DFT results

r²SCAN run on Ag4Zn2Al3 [C2/m] finished: width of hyperbolic range = 0.00 eV, mean interband ε2 from 800 to 2500 nm = 50
r2SCAN+rVV10 run on iridium indium fluoride IrIn3F [Cmmm] finished: width of hyperbolic range = 0.18 eV, mean interband ε2 from 800 to 2500 nm = 2.4
r²SCAN run on CuGa4Al [I4/mcm] finished: width of hyperbolic range = 0.00 eV, mean interband ε2 from 800 to 2500 nm = 85
r²SCAN run on MgIn intermetallic [R-3m] finished: width of hyperbolic range = 0.00 eV, mean interband ε2 from 800 to 2500 nm = 38
r2SCAN+rVV10 run on Ba2Pd4PtBi3 intermetallic [P-4m2] finished: width of hyperbolic range = 0.00 eV, mean interband ε2 from 800 to 2500 nm = 26
r²SCAN run on Y2Mg2In intermetallic [R-3m] finished: width of hyperbolic range = 0.00 eV, mean interband ε2 from 800 to 2500 nm = 33
r²SCAN run on Sr3MgIn2 [P4/mmm] finished: width of hyperbolic range = 0.00 eV, mean interband ε2 from 800 to 2500 nm = 25
r²SCAN run on calcium lanthanum silicide CaLa3Si8 [P-4m2] finished: width of hyperbolic range = 0.00 eV, mean interband ε2 from 800 to 2500 nm = 31
r²SCAN run on Ni6GaSi [P4/mmm] finished: width of hyperbolic range = 0.00 eV, mean interband ε2 from 800 to 2500 nm = 64
r²SCAN run on Y6Pt5Cu intermetallic [Immm] finished: width of hyperbolic range = 0.00 eV, mean interband ε2 from 800 to 2500 nm = 16
r²SCAN run on Mg2AuZn6 [C2/m] finished: width of hyperbolic range = 0.00 eV, mean interband ε2 from 800 to 2500 nm = 56
r2SCAN+rVV10 run on AsGe3Te4 [Imm2] finished: width of hyperbolic range = 0.00 eV, mean interband ε2 from 800 to 2500 nm = 84